Computed values

We ran PBE+D3(BJ) on a nanosheet of WMoSe4 (No. 12) (2L) and found that its cleaving energy is 0.6 J m⁻².